Calculated properties

Crystal	Case	Functional	ΔH_rxn(298 K) [eV]
reaction Rh(hfac)(CO)2(g) + 3 (CH3)2NNH2(g) → Rh(s) + 3 CH3NCH2(g) + 3 HCN(g) + 4 CO(g) + 1/2 H2(g) + 6 HF(g)	hfac: hexafluoroacetylacetonate	CCSD(T) with measured sublimation enthalpies	1.66